Calculated properties

When tetragonal ZrNiIr<sub>2</sub> (No. 123) is calculated with r²SCAN, the DOS(E<sub>F</sub>) (with SOC) is 0.68 per eV per atom and the cohesive energy with SOC is 6.39 eV per atom.